First-principles data

Compound  Symmetry  System  Method  Seebeck coefficient at 900 K (doping 1e+18 per cm³) [μV/K]  Seebeck coefficient at 900 K (doping 1e+19 per cm³) [μV/K]  Seebeck coefficient at 900 K (doping 1e+20 per cm³) [μV/K]  Seebeck coefficient at 900 K (doping 1e+21 per cm³) [μV/K]
Tl3SbS4  P-1  holes  HSE06 with spin–orbit coupling  695  496  299  113